Ga6TeS2Se3 in P321 by DFT (LDA) (remark: doubtful: it includes the strain energy of another functional's geometry) → energy of mixing from Ga2TeSe and Ga2SSe in the P-6m2 structure -6.664 meV/atom